Simulation summary

gas-phase dissociation Mo(EtCp)(CO)(NO) → Mo(EtCp)(NO) + CO by r2SCAN-D4//ωB97X-D3(BJ) (remark: not checked against measurements; the double hybrid and the other functionals disagree; a ground state's spin is unsure) -> BDE at 0 K 2.36 eV
gas-phase diatomic TiF dissociating to Ti + F by B2GP-PLYP-D3(BJ)//ωB97X-D3(BJ) (remark: not checked against measurements; a ground state's spin is unsure) -> BDE at 0 K 5.70 eV